{"compound": "gas-phase fragmentation of ReI2⁺ to I⁺ and neutral ReI", "method": "ωB97M-V//ωB97X-D3(BJ)", "remark": "not checked against measurements; includes a large, rough spin-orbit shift; a ground state's spin is unsure", "ΔE_diss(0 K) [eV]": 5.18}
{"compound": "gas-phase dissociation Re(NMe2)⁺ → Re⁺ + NMe2", "method": "ωB97M-V//ωB97X-D3(BJ)", "remark": "not checked against measurements; a ground state's spin is unsure", "ΔE_diss(0 K) [eV]": 3.18}
{"compound": "bond cleavage in gaseous RuOF⁻ yielding RuF⁻ and a neutral O atom", "method": "ωB97M-V//ωB97X-D3(BJ)", "remark": "not checked against measurements; a ground state's spin is unsure", "ΔE_diss(0 K) [eV]": 5.71}
{"compound": "the gas-phase dissociation AlH3(SMe2)⁺ → AlH3⁺ + Me2S", "method": "ωB97M-V//ωB97X-D3(BJ)", "remark": "not checked against measurements", "ΔE_diss(0 K) [eV]": 2.41}
{"compound": "gas-phase fragmentation of CF3CF2CHF2⁺ to F⁺ and neutral CF3CF2CHF", "system": "parent molecule: 1,1,1,2,2,3,3-heptafluoropropane", "method": "ωB97M-V//ωB97X-D3(BJ)", "remark": "not checked against measurements", "ΔE_diss(0 K) [eV]": 10.69}
{"compound": "gas-phase dissociation SiF3(StBu)⁺ → SiF2(StBu) + F⁺", "method": "ωB97M-V//ωB97X-D3(BJ)", "remark": "not checked against measurements", "ΔE_diss(0 K) [eV]": 14.93}
{"compound": "the gas-phase dissociation Si(OEt)3⁻ → Si(OEt)2⁻ + OEt", "method": "ωB97M-V//ωB97X-D3(BJ)", "remark": "not checked against measurements; a structure keeps a stray imaginary mode", "ΔE_diss(0 K) [eV]": 4.50}
{"compound": "gas-phase F-loss channel [SiF2(SH)]⁺ → [SiF(SH)]⁺ + F", "method": "ωB97M-V//ωB97X-D3(BJ)", "remark": "not checked against measurements", "ΔE_diss(0 K) [eV]": 6.08}
{"compound": "gas-phase reaction PH(SiH3)⁻ → P(SiH3) + H⁻", "method": "ωB97M-V//ωB97X-D3(BJ)", "remark": "not checked against measurements", "ΔE_diss(0 K) [eV]": 4.36}
{"compound": "gas-phase reaction SiFBr⁻ → SiF + Br⁻", "method": "ωB97M-V//ωB97X-D3(BJ)", "remark": "not checked against measurements", "ΔE_diss(0 K) [eV]": 1.53}
{"compound": "gas-phase dissociation ZnCl(OEt)⁻ → Zn(OEt) + Cl⁻", "method": "ωB97M-V//ωB97X-D3(BJ)", "remark": "not checked against measurements", "ΔE_diss(0 K) [eV]": 1.70}
{"compound": "gas-phase dissociation ZrCpF2⁻ → ZrCpF⁻ + F", "method": "ωB97M-V//ωB97X-D3(BJ)", "remark": "not checked against measurements; a ground state's spin is unsure", "ΔE_diss(0 K) [eV]": 6.71}
{"compound": "the gas-phase dissociation SeH(OiPr)⁺ → Se(OiPr) + H⁺", "method": "ωB97M-V//ωB97X-D3(BJ)", "remark": "not checked against measurements; the ion is at best metastable", "ΔE_diss(0 K) [eV]": 7.95}
{"compound": "the gas-phase dissociation CrCl4⁺ → CrCl3 + Cl⁺", "method": "ωB97M-V//ωB97X-D3(BJ)", "remark": "not checked against measurements; unsure, as CCSD(T) disagrees", "ΔE_diss(0 K) [eV]": 4.65}
{"compound": "gas-phase dissociation HfMe(NMe2)⁺ → Hf(NMe2) + CH3⁺", "method": "ωB97M-V//ωB97X-D3(BJ)", "remark": "not checked against measurements", "ΔE_diss(0 K) [eV]": 6.57}
{"compound": "gas-phase dissociation Al(iBu)⁺ → Al + iBu⁺ (rearranged)", "method": "ωB97M-V//ωB97X-D3(BJ)", "remark": "not checked against measurements", "ΔE_diss(0 K) [eV]": 2.07}
{"compound": "the gas-phase dissociation InCl2(NC4H8)⁺ → InCl2⁺ + NC4H8", "system": "ligand: pyrrolidino", "method": "ωB97M-V//ωB97X-D3(BJ)", "remark": "not checked against measurements; the ion is at best metastable", "ΔE_diss(0 K) [eV]": 2.69}
{"compound": "gas-phase dissociation CuH(hfac)⁻ → CuH + hfac⁻", "system": "hfac: hexafluoroacetylacetonato", "method": "ωB97M-V//ωB97X-D3(BJ)", "remark": "not checked against measurements; the double hybrid and the other functionals disagree", "ΔE_diss(0 K) [eV]": 1.64}
{"compound": "gas-phase dissociation WCl5(NHMe)⁺ → WCl4(NHMe)⁺ + Cl", "method": "ωB97M-V//ωB97X-D3(BJ)", "remark": "not checked against measurements; the ion is at best metastable", "ΔE_diss(0 K) [eV]": 1.20}
{"compound": "gas-phase dissociation SiF3(OEt)⁻ → SiF2(OEt) + F⁻", "method": "ωB97M-V//ωB97X-D3(BJ)", "remark": "not checked against measurements; the ion is at best metastable; a dipole-bound anion wouldn't show in this basis", "ΔE_diss(0 K) [eV]": 2.95}
{"compound": "BH3⁺ formation via neutral loss of PH3 from BH3(PH3)⁺ in the gas phase", "method": "ωB97M-V//ωB97X-D3(BJ)", "remark": "not checked against measurements", "ΔE_diss(0 K) [eV]": 3.27}
{"compound": "the gas-phase dissociation W(CO)5(NCMe)⁺ → W(CO)5⁺ + MeCN", "system": "NCMe: acetonitrile", "method": "ωB97M-V//ωB97X-D3(BJ)", "remark": "not checked against measurements; far from the other functionals", "ΔE_diss(0 K) [eV]": 2.42}
{"compound": "the gas-phase dissociation B(vinyl)Cl2⁻ → BCl2 + C2H3⁻", "method": "ωB97M-V//ωB97X-D3(BJ)", "remark": "not checked against measurements", "ΔE_diss(0 K) [eV]": 5.02}
{"compound": "gas-phase fragmentation of MnO(OH)2⁺ to O⁺ and neutral Mn(OH)2", "method": "ωB97M-V//ωB97X-D3(BJ)", "remark": "not checked against measurements; the double hybrid and the other functionals disagree; a ground state's spin is unsure; spin-contaminated", "ΔE_diss(0 K) [eV]": 6.67}
{"compound": "bond cleavage in gaseous HfOF⁻ yielding HfO⁻ and a neutral F atom", "method": "ωB97M-V//ωB97X-D3(BJ)", "remark": "not checked against measurements", "ΔE_diss(0 K) [eV]": 7.10}
{"compound": "gas-phase dissociation BMe2I⁺ → BMe2⁺ + I", "method": "ωB97M-V//ωB97X-D3(BJ)", "remark": "not checked against measurements", "ΔE_diss(0 K) [eV]": 0.47}
{"compound": "gas-phase dissociation MoOCl(NMe2)⁻ → MoO(NMe2)⁻ + Cl", "method": "ωB97M-V//ωB97X-D3(BJ)", "remark": "not checked against measurements", "ΔE_diss(0 K) [eV]": 5.08}
{"compound": "bond cleavage in gaseous GaClBr2⁻ yielding GaClBr⁻ and a neutral Br atom", "method": "ωB97M-V//ωB97X-D3(BJ)", "remark": "not checked against measurements", "ΔE_diss(0 K) [eV]": 2.29}
{"compound": "O⁺ loss from the rearranged gas-phase NiOCl⁺ ion to give NiCl", "method": "ωB97M-V//ωB97X-D3(BJ)", "remark": "not checked against measurements; unsure, as CCSD(T) disagrees; spin-contaminated; lacks the spin-orbit correction; an electronic state is unsure", "ΔE_diss(0 K) [eV]": 6.66}
{"compound": "dissociation of gaseous Ir(CO)(N2)⁻ into Ir(N2)⁻ and CO", "method": "ωB97M-V//ωB97X-D3(BJ)", "remark": "not checked against measurements; unsure, as CCSD(T) disagrees; includes a large, rough spin-orbit shift; a ground state's spin is unsure", "ΔE_diss(0 K) [eV]": 3.06}
{"compound": "gas-phase I-loss channel [FeI(CO)4]⁺ → [Fe(CO)4]⁺ + I", "method": "ωB97M-V//ωB97X-D3(BJ)", "remark": "not checked against measurements; far from the other functionals; a ground state's spin is unsure", "ΔE_diss(0 K) [eV]": 1.25}
{"compound": "gas-phase dissociation TaMe⁺ → Ta⁺ + CH3", "method": "ωB97M-V//ωB97X-D3(BJ)", "remark": "not checked against measurements; an atom's spin-orbit lowering may be too small", "ΔE_diss(0 K) [eV]": 3.18}